formula, symmetry, functional, magnetic moment [μB per atom]
tetragonal ScIr2 intermetallic, No. 122, r²SCAN, 0.0
rhombohedral NaLi2Cu2S3 (sodium lithium copper sulfide), No. 166, r²SCAN+rVV10, 0.0